Calculated properties

magnesium tin oxide MgSnO2 (Ama2), (010) facet, 9.3-Å-thick slab
functional: r2SCAN meta-GGA
theoretical smallest direct gap: 2.096 eV

Ta-W compound Ta10W (C2/m), (001) facet, 18.5-Å-thick slab
functional: HSE03
vacuum work function: 3.87 eV

barium strontium copper arsenide Ba2SrCu3As3 (R32)
functional: MS2
remark: doubtful: it includes the strain energy of another functional's geometry
formation enthalpy: -0.77 eV atom⁻¹

zirconium palladium arsenide ZrPdAs (P63/mmc), neutral zirconium vacancy (site 2 of 2), 36-atom supercell, referenced to the pure elements
functional: DFT (PBEsol)
remark: doubtful
E_form: 2.80 eV